{"compound": "O vacancy near the monoclinic-HfO2(001)/amorphous-SiO2 interface", "system": "0.6 Å into the amorphous SiO2 from interface 1", "method": "hybrid DFT (HSE06)", "remark": "one site in one model; one charge is only metastable; this method missed its lab check", "height of the -1/-2 charge-state transition level above the valence band maximum of monoclinic HfO2 [eV]": 5.95}